{"compound": "InGaZnO4 quenched into the amorphous state at 3 K ps⁻¹", "system": "Ga atom (bonded to 6 O at 1.88 to 2.26 Å), quenched structure 8, no defects", "method": "LAK on r2SCAN geometries", "remark": "such values missed their lab check; a learned potential made the glass", "nuclear quadrupole coupling constant C_Q of ⁷¹Ga [MHz]": -11.8}